DFT results

With r²SCAN+rVV10, we obtain for the band of the antisymmetric C-H stretch of CH3 bonded to Hf (2 modes per cell) at the reacting site after the step O-H* + Hf(MeCp)2Me(OMe) → O-Hf(MeCp)Me(OMe)* + MeCpH on low-cristobalite SiO2(101) (single-silanol coverage: 4.9 nm⁻²) (1.6 nm² supercell) (remark: the product may have lower forms) a mean length of the stretching bonds of 1.097 Å and a Cartesian force constant between the bond's two atoms (along the bond) of 29.5 eV/Å².